Q: What does r2SCAN+rVV10 give for polar orthorhombic (Pca21) HfO2 with In on 6.25% of the cation sites and compensating vacancies on 1.56% of the O sites ((111) film at +2% biaxial strain, one quasi-random Hf30In2O63 cell)?
A: The average Bader charge of In is 1.99 e, the average Bader charge of Hf is 2.73 e and the average Bader charge of O is -1.36 e.